DFT results

Formula; Symmetry; System; measured; Theory; Remark; Result
Co4GeSi3; R3; +1% biaxial strain in the (0001) plane; -; r2SCAN; -; "unit-cell parameter a 6.317 angstrom; c-axis lattice parameter 7.658 angstrom; volumetric mass density 7.392 g/cm3; avg. NN distance r_NN 2.310 angstrom; shortest Co–neighbor distance in the first coordination shell 2.303 angstrom; maximum first-shell bond length around cobalt 2.770 angstrom"
tetragonal SnTiPb2O6; P4mm; +3.6% (110) biaxial strain; -; PBEsol; -; "unit-cell parameter a 4.019 angstrom; c-axis lattice parameter 8.468 angstrom; volumetric mass density 8.235 g/cm3; avg. NN distance r_NN 2.081 angstrom; shortest Pb–neighbor distance in the first coordination shell 2.529 angstrom; maximum first-shell bond length around lead 3.157 angstrom"
tetragonal CoMn; P4/mmm; -; -; PBEsol; -; "unit-cell parameter a 2.413 angstrom; c-axis lattice parameter 3.469 angstrom; volumetric mass density 9.364 g/cm3; avg. NN distance r_NN 2.413 angstrom; shortest Co–neighbor distance in the first coordination shell 2.413 angstrom; maximum first-shell bond length around cobalt 2.433 angstrom"
CoPt3Si8; Cmmm; -; -; PBE; -; "unit-cell parameter a 8.063 angstrom; b lattice parameter 11.49 angstrom; c-axis lattice parameter 3.989 angstrom; volumetric mass density 7.810 g/cm3; avg. NN distance r_NN 2.397 angstrom; shortest Si–neighbor distance in the first coordination shell 2.333 angstrom"
trigonal Ga3P2Sb; P3m1; -1% (0001) biaxial strain; -; r2SCAN; -; "unit-cell parameter a 3.973 angstrom; c-axis lattice parameter 9.914 angstrom; volumetric mass density 4.815 g/cm3; avg. NN distance r_NN 2.395 angstrom; shortest Ga–neighbor distance in the first coordination shell 2.344 angstrom; maximum first-shell bond length around gallium 2.641 angstrom"
orthorhombic Nb3TaC2N2; Pmm2; +1.5% (001) biaxial strain; -; r2SCAN; -; "unit-cell parameter a 2.906 angstrom; b lattice parameter 6.108 angstrom; c-axis lattice parameter 5.146 angstrom; volumetric mass density 9.304 g/cm3; avg. NN distance r_NN 2.252 angstrom; shortest Nb–neighbor distance in the first coordination shell 2.241 angstrom"
tetragonal VZnCdO4; P4322; -; -; PBE+U; -; "unit-cell parameter a 6.276 angstrom; c-axis lattice parameter 8.629 angstrom"
HgBa2CuO4; P4/mmm; -3% biaxial strain in the (001) plane; unstrained HgBa2CuO4 (tetragonal Hg-1201, P4/mmm): a = 3.87, c = 9.51 Å; LDA; -; "unit-cell parameter a 3.688 angstrom; c-axis lattice parameter 9.625 angstrom; volumetric mass density 7.645 g/cm3; avg. NN distance r_NN 2.090 angstrom; shortest O–neighbor distance in the first coordination shell 1.844 angstrom; maximum first-shell bond length around oxygen 1.955 angstrom"
CoAgCuAl; I-4m2; -2% biaxial strain in the (001) plane; -; PBEsol; -; "unit-cell parameter a 3.586 angstrom; c-axis lattice parameter 7.989 angstrom; volumetric mass density 8.319 g/cm3; avg. NN distance r_NN 2.536 angstrom; shortest Ag–neighbor distance in the first coordination shell 2.536 angstrom; maximum first-shell bond length around silver 2.684 angstrom"
trigonal Mo2Se3Te; P3m1; -; -; PBE+D3(BJ); -; "unit-cell parameter a 3.331 angstrom; c-axis lattice parameter 12.97 angstrom; volumetric mass density 7.414 g/cm3; avg. NN distance r_NN 2.561 angstrom; shortest Mo–neighbor distance in the first coordination shell 2.526 angstrom; maximum first-shell bond length around molybdenum 2.703 angstrom"
CrTiCN; R3m; +1% biaxial strain in the (0001) plane; -; PBEsol; not the ground state; "unit-cell parameter a 2.989 angstrom; c-axis lattice parameter 14.08 angstrom; volumetric mass density 5.757 g/cm3; avg. NN distance r_NN 2.057 angstrom; shortest N–neighbor distance in the first coordination shell 2.091 angstrom; maximum first-shell bond length around nitrogen 2.105 angstrom"
trigonal Zn3S2Se; P3m1; -; -; r2SCAN; -; "unit-cell parameter a 3.872 angstrom; c-axis lattice parameter 19.02 angstrom; volumetric mass density 4.563 g/cm3; avg. NN distance r_NN 2.349 angstrom"